* Si-doped Mo(110) (one substitutional dopant, site 4.4 Å below the surface): BEEF-vdW on rescaled rev-vdW-DF2 geometries (remark: the same calculation in rev-vdW-DF2 missed its lab check on pure metals) reaction energy ΔE for host + Si(s) → Si-substituted host + Mo(s) -0.46 eV
* reaction N2* → 2 N* on Si-terminated ZrSi2(021) (axes c < a < b): optB88-vdW//rev-vdW-DF2 (remark: the same calculation in rev-vdW-DF2 missed its lab check) activation barrier relative to the adsorbed reactant 0.93 eV, E_TS relative to the gas-phase reactant 0.55 eV
* amorphous W₃₆Si₁₄N₅₀ with one added Ir atom, relaxed from the largest voids, mean over sites: PBEsol on r2SCAN geometries (remark: the same calculation in r2SCAN missed its lab check; a learned potential made the glass; other atoms move most in some hops; the glass settled further at some sites; single hops understate the barrier to diffusion) lowest barrier for a single hop 1.15 eV, E_sol(TS) of the lowest-barrier hop, ref. bulk Ir 1.61 eV
* O atom loss from gas-phase Ge(O)H₂⁻ to give GeH₂⁻: ωB97M-V//ωB97X-D3(BJ) (remark: not checked against measurements) D(0 K) 4.47 eV
* aqueous reaction of water with Si(NHSiH₃)₂(OH)-NHSiH₃ (a model cluster for silicon nitride) that breaks the Si–N bond with the help of H₂PO₄⁻, 3 further explicit waters, etchant at 1 mol/L, associative path: ωB97M-V/SMD//B3LYP-D4 (remark: this method missed its lab check; ωB97M-V's Si-N barriers are far below those from measured etch rates) ΔG‡ at 25 °C (maximum rise in G from the reactants or any prior minimum) 75.9 kJ mol⁻¹, log10 of the pseudo-first-order Eyring rate constant per bond in s⁻¹ at 25 °C and 1 mol/L etchant -0.5, Eyring log(k_2/M⁻¹ s⁻¹) per bond at 25 °C and infinite dilution -0.5
* NiZr₂As₂ in P6₃/mmc, r2SCAN structure: r2SCAN resistivity–mean free path product for transport along a, constant-λ approximation 46.2 ×10⁻¹⁶ Ω m², (ρ₀λ)_c, constant mean free path 44.0 ×10⁻¹⁶ Ω m², resistivity × mean free path (constant MFP, based on direction-averaged conductivity) 45.5 ×10⁻¹⁶ Ω m²
* amorphous In-Ga-Zn oxide (In:Ga:Zn = 3:2:1), O atom (bonded to 1 In and 2 Ga; 3.04 Å from the defect) at an O vacancy holding one H (charge +1; as H on metal; the missing O was bonded to 2 In, 1 Ga and 1 Zn; nearest metals Ga at 1.9 Å, Zn at 2.5 Å, In at 2.7 Å, In at 3.1 Å and In at 3.6 Å): LAK on r2SCAN geometries (remark: such values missed their lab check; a learned potential made the glass; the sign means little, as η is near 1) ¹⁷O quadrupole coupling constant (C_Q) -3.79 MHz
* gas-phase reaction BMe2 → BMe + Me: PBE0-D3(BJ) (remark: not checked against measurements) bond-breaking enthalpy at 298 K 339.7 kJ mol⁻¹, ΔrS(298 K, 1 bar) 127 J/(mol K)
* beta-Si₃N₄ in P6₃/m, iridium at the silicon position, in its lowest form at each charge: HSE06 (remark: not checked against measurements) defect relaxation volume for q = 0 6.1 Å³
* the gas-phase reaction BF3 + H2S → BF2(SH) + HF: transition-state theory on r2SCAN-D4//PBE0-D3(BJ) (remark: not checked against measurements; the barrier from the reactants' complex may be much higher) log10 k_eff (s⁻¹) per molecule at 100 Pa co-reactant pressure and 200 °C -8.7, log10 k_eff (s⁻¹) per molecule at 100 Pa co-reactant pressure and 300 °C -6.6, log10 k_eff (s⁻¹) per molecule at 100 Pa co-reactant pressure and 400 °C -5.2
* SiClF_ads → SiCl_ads + F_ads on silicon-terminated Mo₃Si(110): harmonic transition-state theory on RPBE//rev-vdW-DF2 log10 of the forward rate constant in s⁻¹ at 200 °C 6.9, log10 of the forward rate constant in s⁻¹ at 300 °C 7.9, log10 of the forward rate constant in s⁻¹ at 400 °C 8.7, log₁₀(k_−1/s⁻¹), reverse step, per site with θ = 1 for each reacting adsorbate, T = 300 °C 6.9
* pristine NiAl(110), F atom (bonded to Al of the surface) of adsorbed atomic F, coverage 1.08 per nm²: PBEsol ΔSCF on r2SCAN+rVV10 geometries (remark: its lab check passed, but had no case like this) F 1s core-level binding energy (CLBE, Fermi-level reference, aligned to one measured peak) 683.32 eV
* non-crystalline In–Ga–Zn oxide with [In]:[Ga]:[Zn] = 2:2:1, O atom (bonded to 1 In and 2 Ga; 2.76 Å from the defect) at interstitial H (charge -1; as H on metal; nearest metals In at 1.9 Å, In at 2.0 Å, In at 2.8 Å, In at 3.1 Å and In at 3.4 Å): HSE06 on r2SCAN geometries (remark: such values missed their lab check; a learned potential made the glass; usually not the lowest form at this charge) ¹⁷O quadrupole coupling constant (C_Q) 5.05 MHz
* fluorine-doped silicate glass (SiOF) with 7 at% F (Si₃₆F₈O₆₈ supercell), one Xe atom, at one cell's lowest site, centred 3.17 Å from the nearest atom of the undisturbed glass, closest contact Xe to O 3.35 Å, at rest: r2SCAN+rVV10 (remark: the glass is a bond-switching model) ω_harm of the guest (highest mode, fixed host) 60 cm⁻¹, 2nd highest guest harmonic frequency in the frozen-host approximation 50 cm⁻¹, 3rd largest harmonic wavenumber of the guest species with the host immobilized 40 cm⁻¹
* Ni₂Si in Pnma, free-standing 0.35 nm thick (001) film, 6 atomic layers, both faces Ni-terminated and cut 0.64 Å above the next Si layer, 300 K, current along [100]: RPBE on rescaled r2SCAN geometries (remark: not checked against measurements) ballistic electrical conductance per unit width with a rigid -0.2 eV shift of the Fermi level 3.38 G₀/nm, ballistic electrical conductance per unit width with a rigid -0.1 eV shift of the Fermi level 3.56 G₀/nm, ballistic electrical conductance per unit width with a rigid +0.1 eV shift of the Fermi level 2.48 G₀/nm, ballistic electrical conductance per unit width with a rigid +0.2 eV shift of the Fermi level 2.28 G₀/nm
* Rh₂P in Fm3̄m: r2SCAN (remark: not checked against measurements) fraction of the total Fermi surface area in closed hole pockets 100 %
* surface reaction Hacac(ads) → acac(ads) + H(ads) on Ru(101̄1), Hacac: acetylacetone (enol), acac: acetylacetonate: RPBE//rev-vdW-DF2 activation barrier relative to the adsorbed reactant 0.76 eV, E_TS relative to the gas-phase reactant 0.59 eV
* Cl at the coincidence interface of Mo(001) with TiN(001), one solute atom per 0.79 nm², matched at 8:9 surface cells, rotated by 45°, TiN strained by -0.7% and -0.7%: RPBE (remark: not checked against measurements; an idealized interface, with no sites tried inside the TiN) E_seg,min (from a bulk Mo substitutional site, negative if bound) -2.91 eV
* hydroxylated α-Al2O3(0001), with 15.3 bridging OH per nm², reaction O-H* + Hf(OtBu)4 → O-Hf(OtBu)3* + tBuOH (first ligand exchange), 1.37 nm² cell: r2SCAN+rVV10 (remark: crowded by its periodic images) zero-point energy correction to the activation energy from the adsorbed state -0.11 eV, difference in zero-point energy between the transition state and the separated reactants -0.16 eV
* an O vacancy in amorphous In-Ga-Zn oxide (In:Ga:Zn = 2:3:1), mean over sites, Fermi level at the conduction band minimum, against ½O2: HSE06 (relaxed in HSE06) (remark: a learned potential made the glass; not checked against measurements; some of its traps are shallow in r2SCAN, and may ionise in a larger cell) charged-state formation energy (q = 0) 3.46 eV
* amorphous In-Ga-Zn oxide (In:Ga:Zn = 3:1:2), Zn atom (bonded to 4 O; 3.89 Å from the defect) at an O vacancy holding one H (charge +1; as H on metal; the missing O was bonded to 2 In and 2 Zn; nearest metals Zn at 1.8 Å, In at 2.1 Å, In at 2.5 Å, Zn at 2.6 Å and In at 3.1 Å): HSE06 on r2SCAN geometries (remark: such values missed their lab check; a learned potential made the glass) ⁶⁷Zn C_Q -15.4 MHz
* outward diffusion of O at the Al-terminated γ-TiAl(110) surface, indices of the four-atom cell, 1.5 O atoms/nm², from its most stable site up to 2.15 Å deep to that on the surface: rev-vdW-DF2 + harmonic transition-state theory (remark: not checked against measurements) log₁₀ rate constant (s⁻¹) at 200 °C 1.5, log₁₀ rate constant (s⁻¹) at 300 °C 3.5, log₁₀ rate constant (s⁻¹) at 400 °C 4.9
* a-InGaZnO₄ model prepared by cooling at 3 K/ps, Ga atom (bonded to 4 O; to 5 O without the defect; 2.38 Å from the defect) at an O vacancy holding one H (charge -1; as H on metal; the missing O was bonded to 3 Ga; nearest metals Ga at 1.9 Å, Ga at 2.4 Å, Ga at 2.5 Å, Ga at 2.7 Å and Zn at 3.4 Å): LAK on r2SCAN geometries (remark: such values missed their lab check; a learned potential made the glass; it may ionize in a larger cell; metals trap two of the electrons, and in HSE06 such forms are almost never as stable as charge +1) ⁷¹Ga NMR quadrupolar coupling parameter C_Q 31.9 MHz
* SrHg in Pm-3m, r2SCAN structure: LAK ⟨v_F⟩ 8.16 ×10⁵ m/s